Simulation summary

| crystal | symmetry | theory | density of states N(E) averaged over approximately EF ± 0.2 eV [states/eV per atom] |
|---|---|---|---|
| MoTi4 | C2/m | HSE06 | 0.931 |